1. Zr3RhGa5 (P-62m): r2SCAN heat of formation -0.75 eV atom⁻¹